Task: estimate the r2SCAN+rVV10 result for Bi₂NiLa₆ [P6̄2m].
Answer: DOS at the Fermi level 0.77 per eV per atom